tetragonal Fe12GeSi8Te3 (P4mm, tetragonal) by DFT (r2SCAN) -> density 6.34 g/cm³, energy above competing phases 164 meV/atom, cohesive energy 4.39 eV/atom, states at Fermi level 0.37 per eV per atom
hexagonal W3ZrN6 (P63/mcm, hexagonal) by DFT (r2SCAN) -> density 10.14 g/cm³, cohesive energy 6.65 eV/atom, states at Fermi level 0.16 per eV per atom
monoclinic Mn4Y3CaSrK3O16 (P21, monoclinic) by DFT (r2SCAN) -> density 4.71 g/cm³, cohesive energy 5.45 eV/atom
tetragonal Hf3O8C (I-42m, tetragonal) by DFT (r2SCAN) -> density 9.32 g/cm³, energy above competing phases 200 meV/atom, cohesive energy 7.11 eV/atom
orthorhombic Ta2ZrC2 (Immm, orthorhombic) by DFT (r2SCAN) -> density 11.36 g/cm³, energy above competing phases 50 meV/atom, cohesive energy 8.14 eV/atom, states at Fermi level 0.29 per eV per atom
rhombohedral ScB3C3 (R-3c, rhombohedral) by DFT (r2SCAN) -> density 2.62 g/cm³, energy above competing phases 94 meV/atom, cohesive energy 6.80 eV/atom, states at Fermi level 0.09 per eV per atom
monoclinic FeAsO3 (P21/c, monoclinic) by r2SCAN+U -> density 3.80 g/cm³, energy above competing phases 105 meV/atom
orthorhombic TaKSe3 (Pnma, orthorhombic) by DFT (r2SCAN) -> density 5.66 g/cm³, energy above competing phases 10 meV/atom, cohesive energy 4.38 eV/atom
trigonal In2Cs3B4N4 (P3m1, trigonal) by r2SCAN+rVV10 -> density 3.23 g/cm³, energy above competing phases 50 meV/atom, cohesive energy 4.90 eV/atom, states at Fermi level 0.26 per eV per atom
tetragonal IrNiTbAs2 (P4/nmm, tetragonal) by DFT (r2SCAN) -> density 11.22 g/cm³, energy above competing phases 60 meV/atom, states at Fermi level 0.26 per eV per atom
monoclinic Hf9Be8N18 (Cm, monoclinic) by DFT (r2SCAN) -> density 8.32 g/cm³, energy above competing phases 246 meV/atom, cohesive energy 6.31 eV/atom, states at Fermi level 0.24 per eV per atom
rhombohedral Hf2ScN2S2 (R-3m, rhombohedral) by DFT (r2SCAN) -> density 7.60 g/cm³, energy above competing phases 82 meV/atom, cohesive energy 6.58 eV/atom, states at Fermi level 0.31 per eV per atom
monoclinic CuPSe2 (P21/c, monoclinic) by r2SCAN+rVV10 -> density 4.82 g/cm³, energy above competing phases -25 meV/atom, cohesive energy 3.45 eV/atom
GdY2Sc3O6(O2)3 (Cm) by DFT (r2SCAN) -> density 5.16 g/cm³, energy above competing phases 82 meV/atom, cohesive energy 6.36 eV/atom
monoclinic Cu3O4 (C2/m, monoclinic) by DFT (r2SCAN) -> density 5.83 g/cm³, energy above competing phases 48 meV/atom, cohesive energy 3.91 eV/atom, states at Fermi level 0.24 per eV per atom
Na5WSbSe8 (Pnc2) by r2SCAN+rVV10 -> density 4.30 g/cm³, energy above competing phases 34 meV/atom, cohesive energy 3.38 eV/atom